Y₃Sb₂As (I4/mmm) | r2SCAN+rVV10 | volume-normalized absorption cross section of a small nanosphere in water (400–700 nm) 12 μm²/μm³ | volume-normalized absorption cross section of a small nanosphere in water (700–1350 nm) 4.5 μm²/μm³
Al₂Cu₂PtPdZr₂ (P4̄m2) | r2SCAN | volume-normalized absorption cross section of a small nanosphere in water (400–700 nm) 15 μm²/μm³ | volume-normalized absorption cross section of a small nanosphere in water (700–1350 nm) 4.6 μm²/μm³
AuBa₂At (R3̄m) | r2SCAN+rVV10 | volume-normalized absorption cross section of a small nanosphere in water (400–700 nm) 23 μm²/μm³ | volume-normalized absorption cross section of a small nanosphere in water (700–1350 nm) 20 μm²/μm³
Au₄Ag₇Sb (C2/m) | r2SCAN | volume-normalized absorption cross section of a small nanosphere in water (400–700 nm) 25 μm²/μm³ | volume-normalized absorption cross section of a small nanosphere in water (700–1350 nm) 2.5 μm²/μm³
Ru₅Hf₂SiB₂ (P4/mbm) | r2SCAN | volume-normalized absorption cross section of a small nanosphere in water (400–700 nm) 7.8 μm²/μm³ | volume-normalized absorption cross section of a small nanosphere in water (700–1350 nm) 5.4 μm²/μm³
SnAg₂Ca₄ (R3̄m) | r2SCAN | volume-normalized absorption cross section of a small nanosphere in water (400–700 nm) 34 μm²/μm³ | volume-normalized absorption cross section of a small nanosphere in water (700–1350 nm) 6.0 μm²/μm³
InRh₄Sc₃ (R3̄m) | r2SCAN | volume-normalized absorption cross section of a small nanosphere in water (400–700 nm) 19 μm²/μm³ | volume-normalized absorption cross section of a small nanosphere in water (700–1350 nm) 5.8 μm²/μm³
Zr₂B (C2/m) | r2SCAN | volume-normalized absorption cross section of a small nanosphere in water (400–700 nm) 15 μm²/μm³ | volume-normalized absorption cross section of a small nanosphere in water (700–1350 nm) 3.7 μm²/μm³
Sc₄AsTe₄ (C2/m) | r2SCAN+rVV10 | volume-normalized absorption cross section of a small nanosphere in water (400–700 nm) 12 μm²/μm³ | volume-normalized absorption cross section of a small nanosphere in water (700–1350 nm) 3.5 μm²/μm³
La4InN (Cmcm) | r2SCAN | volume-normalized absorption cross section of a small nanosphere in water (400–700 nm) 22 μm²/μm³ | volume-normalized absorption cross section of a small nanosphere in water (700–1350 nm) 5.4 μm²/μm³
Ti2InS (R3m) | r2SCAN | volume-normalized absorption cross section of a small nanosphere in water (400–700 nm) 14 μm²/μm³ | volume-normalized absorption cross section of a small nanosphere in water (700–1350 nm) 4.8 μm²/μm³
RhNb₆Sb (Pm3̄) | r2SCAN | volume-normalized absorption cross section of a small nanosphere in water (400–700 nm) 11 μm²/μm³ | volume-normalized absorption cross section of a small nanosphere in water (700–1350 nm) 2.5 μm²/μm³
CaCd2In (Cmcm) | r2SCAN | volume-normalized absorption cross section of a small nanosphere in water (400–700 nm) 11 μm²/μm³ | volume-normalized absorption cross section of a small nanosphere in water (700–1350 nm) 4.5 μm²/μm³
SnRh₄Hf₂Mg (R3̄m) | r2SCAN | volume-normalized absorption cross section of a small nanosphere in water (400–700 nm) 14 μm²/μm³ | volume-normalized absorption cross section of a small nanosphere in water (700–1350 nm) 5.9 μm²/μm³
Co3Ga (I4/mmm) | r2SCAN | volume-normalized absorption cross section of a small nanosphere in water (400–700 nm) 21 μm²/μm³ | volume-normalized absorption cross section of a small nanosphere in water (700–1350 nm) 4.5 μm²/μm³
Pt3Cd (Cmmm) | r2SCAN | volume-normalized absorption cross section of a small nanosphere in water (400–700 nm) 18 μm²/μm³ | volume-normalized absorption cross section of a small nanosphere in water (700–1350 nm) 3.4 μm²/μm³
SrFe2Ga9 (P6/mmm) | r2SCAN | volume-normalized absorption cross section of a small nanosphere in water (400–700 nm) 8.2 μm²/μm³ | volume-normalized absorption cross section of a small nanosphere in water (700–1350 nm) 2.7 μm²/μm³
SnAu₂Sc₃ (Cmmm) | r2SCAN | volume-normalized absorption cross section of a small nanosphere in water (400–700 nm) 17 μm²/μm³ | volume-normalized absorption cross section of a small nanosphere in water (700–1350 nm) 7.8 μm²/μm³
Ta₃Te₄Se₂ (C2/m) | r2SCAN+rVV10 | volume-normalized absorption cross section of a small nanosphere in water (400–700 nm) 15 μm²/μm³ | volume-normalized absorption cross section of a small nanosphere in water (700–1350 nm) 7.4 μm²/μm³
Be₁₃La (Fm3̄c) | r2SCAN | volume-normalized absorption cross section of a small nanosphere in water (400–700 nm) 14 μm²/μm³ | volume-normalized absorption cross section of a small nanosphere in water (700–1350 nm) 7.7 μm²/μm³
ordered Li₂PtCd₀.₅Zn₀.₅ (P4̄m2) | r2SCAN | volume-normalized absorption cross section of a small nanosphere in water (400–700 nm) 24 μm²/μm³ | volume-normalized absorption cross section of a small nanosphere in water (700–1350 nm) 3.5 μm²/μm³
Hf2Ni2Cu (P4/mbm) | r2SCAN | volume-normalized absorption cross section of a small nanosphere in water (400–700 nm) 15 μm²/μm³ | volume-normalized absorption cross section of a small nanosphere in water (700–1350 nm) 6.0 μm²/μm³
Zr2Pt9Sb (P4/mmm) | r2SCAN | volume-normalized absorption cross section of a small nanosphere in water (400–700 nm) 7.6 μm²/μm³ | volume-normalized absorption cross section of a small nanosphere in water (700–1350 nm) 2.5 μm²/μm³
Au₄Pd₂Hf (C2/m) | r2SCAN | volume-normalized absorption cross section of a small nanosphere in water (400–700 nm) 13 μm²/μm³ | volume-normalized absorption cross section of a small nanosphere in water (700–1350 nm) 4.1 μm²/μm³
YHf2Co2 (I4/mmm) | r2SCAN | volume-normalized absorption cross section of a small nanosphere in water (400–700 nm) 13 μm²/μm³ | volume-normalized absorption cross section of a small nanosphere in water (700–1350 nm) 5.1 μm²/μm³
Zr3RuCu2 (P-3m1) | r2SCAN | volume-normalized absorption cross section of a small nanosphere in water (400–700 nm) 17 μm²/μm³ | volume-normalized absorption cross section of a small nanosphere in water (700–1350 nm) 4.7 μm²/μm³
Ga₃Au₃Ca (P2₁/m) | r2SCAN | volume-normalized absorption cross section of a small nanosphere in water (400–700 nm) 17 μm²/μm³ | volume-normalized absorption cross section of a small nanosphere in water (700–1350 nm) 2.9 μm²/μm³
LaTi2Al20 (Fd-3m) | r2SCAN | volume-normalized absorption cross section of a small nanosphere in water (400–700 nm) 11 μm²/μm³ | volume-normalized absorption cross section of a small nanosphere in water (700–1350 nm) 2.1 μm²/μm³
LaScAu4Al2 (R-3m) | r2SCAN | volume-normalized absorption cross section of a small nanosphere in water (400–700 nm) 23 μm²/μm³ | volume-normalized absorption cross section of a small nanosphere in water (700–1350 nm) 4.6 μm²/μm³
ZnRhNb (Imm2) | r2SCAN | volume-normalized absorption cross section of a small nanosphere in water (400–700 nm) 12 μm²/μm³ | volume-normalized absorption cross section of a small nanosphere in water (700–1350 nm) 5.0 μm²/μm³
CuAu2Al2 (Pmmn) | r2SCAN | volume-normalized absorption cross section of a small nanosphere in water (400–700 nm) 27 μm²/μm³ | volume-normalized absorption cross section of a small nanosphere in water (700–1350 nm) 2.1 μm²/μm³
Ga₃RuCa₂ (P6₃/mmc) | r2SCAN | volume-normalized absorption cross section of a small nanosphere in water (400–700 nm) 15 μm²/μm³ | volume-normalized absorption cross section of a small nanosphere in water (700–1350 nm) 6.4 μm²/μm³